First-principles data

Q: What does DFT-LDA give for a Si(As) center in orthorhombic As1 In1 S3 (Pnma) (1 out of 8) (remark: doubtful)?
A: The net spin moment of the cell is 0.257 μB and the largest spin moment on one atom is 0.056 μB.

Task: estimate the PET-OMat-S (machine-learned potential) result for orthorhombic ordered V3Te1.5Se0.5 (Amm2) (remark: doubtful: it includes the strain energy of another functional's geometry).
Answer: formation energy -0.26 eV per atom

Task: estimate the HSE06 hybrid DFT result for monoclinic Ba2 Cu2 Hf1 S5 (C2/m) (remark: doubtful: it includes the strain energy of another functional's geometry).
Answer: formation energy -1.62 eV per atom

Task: estimate the DFT (PBEsol) result for monoclinic B1 C1 V1 W1 (Pm) (remark: doubtful: the cell and its end members may not have kept one structure).
Answer: energy of mixing from VWB2 and VWC2 in the Amm2 structure 227.9 meV/atom

Q: What does DD-RSH-CAM give for a Va(Br)⁰ center (site 4 of 4) in ferroelectric alpha-K2ZnBr4 (P21) (cell size N_atoms = 28)?
A: The theoretical gap between filled and empty levels is 3.051 eV, the net spin moment of the cell is 1 μB and the largest spin moment on one atom is 0.256 μB.

Task: estimate the r2SCAN meta-GGA result for Zn substituting for B in AlBNP (P3m1) (1 in 9).
Answer: lattice constant a 3.181 Å, lattice constant c 5.360 Å, mean distance from the doped site to its nearest neighbour 1.979 Å and change in volume per atom 2.555 %

Q: What does DFT (PBEsol) give for the (100) surface plane of tetragonal Mo4 Ta5 (I4/mmm) (slab thickness = 14.5 Å)?
A: The work function is 4.12 eV.

Task: estimate the HSE06 hybrid DFT result for the (100) surface plane of tetragonal Al1 Cu1 Pt2 (I4/mmm) (slab thickness = 6.0 Å).
Answer: work function 4.93 eV

Q: What does HSE06 hybrid DFT give for triclinic As1 Ga1 S3 Se1 (P1)?
A: The theoretical widest gap near the Fermi level is 2.489 eV and the theoretical gap between filled and empty levels is 2.489 eV.

Task: estimate the DFT (PBEsol) result for the (001) surface plane of orthorhombic Ag1 As1 La2 (Cmcm) (slab thickness = 8.8 Å).
Answer: surface energy 0.60 J/m²

Q: What does DFT-LDA give for RhIn2 (Fm-3m)?
A: The volume is 20.1 Å³ per atom.

Q: What does MS2 give for a Nb(Te)⁰ center in rhombohedral Nb1 Rb3 Se3 Te1 (R3m) (relative to the pure elements, supercell of 32 atoms) (remark: doubtful: it includes the strain energy of another functional's geometry)?
A: The formation energy is 7.50 eV.